cubic IrSrP (P2_13), r2SCAN-optimized geometry by PBEsol + Boltzmann transport with a constant mean free path (remark: the same calculation in r2SCAN missed its lab check) → ordinary weak-field Hall coefficient at 295 K (negative if electron-like) 9.97 ×10⁻¹⁰ m³/C
hexagonal Pb3AlZr5 (P6_3/mcm), r2SCAN-optimized geometry by r2SCAN + Boltzmann transport with a constant relaxation time (remark: this method missed its lab check on Hall coefficients for a constant mean free path; the mean Hall coefficient's sign depends on the scattering that is assumed; so anisotropic that a polycrystal's value can lie far from the mean) → ordinary weak-field Hall coefficient at 295 K (negative if electron-like) (field along a) -1.65 ×10⁻¹⁰ m³/C, ordinary weak-field Hall coefficient at 295 K (negative if electron-like) (field along c) 5.10 ×10⁻¹⁰ m³/C, ordinary weak-field Hall coefficient at 295 K (negative if electron-like) (averaged over directions) 0.602 ×10⁻¹⁰ m³/C
tetragonal Ru5Nb3B2 (P4/mbm), r2SCAN-optimized geometry by HSE06 + Boltzmann transport with a constant relaxation time (remark: the same calculation in r2SCAN missed its lab check on Hall coefficients for a constant mean free path; so anisotropic that a polycrystal's value can lie far from the mean) → ordinary weak-field Hall coefficient at 295 K (negative if electron-like) (field along a) 0.158 ×10⁻¹⁰ m³/C, ordinary weak-field Hall coefficient at 295 K (negative if electron-like) (field along c) 81.9 ×10⁻¹⁰ m³/C, ordinary weak-field Hall coefficient at 295 K (negative if electron-like) (averaged over directions) 27.4 ×10⁻¹⁰ m³/C
orthorhombic RhGe (Pnma), r2SCAN-relaxed structure, b < a < c by r2SCAN with spin–orbit coupling + Boltzmann transport with a constant relaxation time (remark: the same calculation in r2SCAN missed its lab check on Hall coefficients for a constant mean free path; a component's sign depends on the scattering that is assumed; so anisotropic that a polycrystal's value can lie far from the mean) → ordinary weak-field Hall coefficient at 295 K (negative if electron-like) (field along a) 3.29 ×10⁻¹⁰ m³/C, ordinary weak-field Hall coefficient at 295 K (negative if electron-like) (field along b) -1.61 ×10⁻¹⁰ m³/C, ordinary weak-field Hall coefficient at 295 K (negative if electron-like) (field along c) 3.38 ×10⁻¹⁰ m³/C, ordinary weak-field Hall coefficient at 295 K (negative if electron-like) (averaged over directions) 1.69 ×10⁻¹⁰ m³/C
cubic Laves phase LuAl2 (Fd-3m), r2SCAN-optimized geometry by HSE06 + Boltzmann transport with a constant relaxation time (remark: the same calculation in r2SCAN missed its lab check on Hall coefficients for a constant mean free path) → ordinary weak-field Hall coefficient at 295 K (negative if electron-like) 3.75 ×10⁻¹⁰ m³/C
fcc ScH2 by r2SCAN + Boltzmann transport with electron-phonon scattering (remark: this method missed its lab check on Hall coefficients for a constant mean free path) → ordinary weak-field Hall coefficient at 295 K (negative if electron-like) 0.122 ×10⁻¹⁰ m³/C, phonon-limited Hall mobility at 295 K 0.83 cm²/(V s)
PdSb2 (Pa-3), r2SCAN structure by r2SCAN with spin–orbit coupling + Boltzmann transport with a constant relaxation time (remark: the same calculation in r2SCAN missed its lab check on Hall coefficients for a constant mean free path) → ordinary weak-field Hall coefficient at 295 K (negative if electron-like) 2.18 ×10⁻¹⁰ m³/C
orthorhombic GaCa (Cmcm), relaxed using the r2SCAN functional, a the shortest axis and b the longest by r2SCAN + Boltzmann transport with a constant mean free path (remark: this method missed its lab check; the lattice has imaginary phonons at 295 K in one or more functionals; so anisotropic that a polycrystal's value can lie far from the mean) → ordinary weak-field Hall coefficient at 295 K (negative if electron-like) (field along a) 16.4 ×10⁻¹⁰ m³/C, ordinary weak-field Hall coefficient at 295 K (negative if electron-like) (field along b) -1.03 ×10⁻¹⁰ m³/C, ordinary weak-field Hall coefficient at 295 K (negative if electron-like) (field along c) -1.30 ×10⁻¹⁰ m³/C, ordinary weak-field Hall coefficient at 295 K (negative if electron-like) (averaged over directions) 4.70 ×10⁻¹⁰ m³/C